Calculated properties

DFT-r2SCAN run on Mn2GaGe [I4mm], (110) surface, 5.7 Å film finished: density of states within about 0.2 eV of the Fermi level = 0.514 states/eV per atom, spin polarisation near the Fermi level = -6.30 %, largest spin moment on one atom = 3.976 μB
DFT-HSE06 run on TiNb2Ge6(001) slab [C222, orthorhombic], film thickness 6.8 Å finished: density of states within about 0.2 eV of the Fermi level = 0.724 states/eV per atom
HSE12+SOC run on MgScHf, (100) film, about 8 Å thick, with Zn for the outermost Mg finished: density of states within about 0.2 eV of the Fermi level = 0.616 states/eV per atom
DFT-HSE06 run on BaMg2Sn2 [P4/nmm], (100) surface, 7.3 Å film finished: density of states within about 0.2 eV of the Fermi level = 0.286 states/eV per atom